DFT results

Compound & Space group & Theory & Remark & Energy of formation [eV per atom] & lab value \\
\hline
monoclinic YScTa$_{2}$O$_{8}$ & P2 & LDA & - & -3.61 & - \\
trigonal Ga$_{3}$P$_{2}$As & P3m1 & PBE+D3(BJ) & doubtful: it includes the strain energy of another functional's geometry & -0.36 & - \\
hexagonal scandium mononitride (ScN) & P6$_{3}$/mmc & PBEsol & - & -1.74 & ScN (cubic, Fm-3m): formation enthalpy -313.8 kJ/mol (298 K) \\
orthorhombic NaMnNO$_{4}$ & Pnma & PBE+U & - & -1.25 & - \\
monoclinic Y$_{3}$Sc$_{4}$InN$_{8}$ & Pm & LAK & doubtful: it includes the strain energy of another functional's geometry & -1.70 & - \\
tetragonal Pb$_{2}$SSe & P4mm & r2SCAN & doubtful: it includes the strain energy of another functional's geometry & -0.67 & - \\
rhombohedral Hg$_{2}$Mg$_{3}$S$_{4}$Se & R3m & PET-MAD-S 1.6 (machine-learned potential) & - & -1.07 & - \\
monoclinic HfGeTi$_{2}$O$_{8}$ & P2 & MACE-MPA-0 (machine-learned potential) & - & -2.95 & - \\
trigonal WTiSe$_{2}$Te$_{2}$ & P3m1 & r²SCAN+rVV10 & doubtful: it includes the strain energy of another functional's geometry & -0.61 & - \\
tetragonal AlGa$_{2}$P$_{2}$As & I$\bar{4}$m2 & PET-OMAD-S (machine-learned potential) & - & -0.42 & - \\
tetragonal Pb$_{2}$HfTaO$_{6}$ & P4/mmm & WC & doubtful: it includes the strain energy of another functional's geometry & -2.32 & - \\
trigonal Ge$_{2}$SbScSe$_{5}$ & P3m1 & PBE & doubtful: it includes the strain energy of another functional's geometry & -0.62 & - \\